Simulation summary

compound; space group; method; remark; energy of mixing from Cd4SSe2Te and Hg4SSe2Te in the I-42m structure [meV/atom]
Cd₂Hg₂SSe₂Te; C2; rVV10; doubtful: it includes the strain energy of another functional's geometry; 3.496